Ca2MgN2 (space group C2/m), -0.5% biaxial strain parallel to (001)
functional: r²SCAN+D3(BJ)-ATM
elastic strain energy: 0.440 meV/atom
mean in-plane stress σ∥ (positive = tensile): -0.832 GPa

Cd3S2Se (space group R3m)
functional: PBEsol
cell volume per atom: 25.8 Å3/atom

HfSSe (space group P63mc)
functional: r²SCAN+D3(BJ)
remark: without LO-TO splitting
maximum zone-center phonon frequency (no LO-TO splitting): 316 cm-1

FePt2Rh (space group I-4m2), 4 GPa
functional: r²SCAN+rVV10
cell volume per atom: 13.9 Å3/atom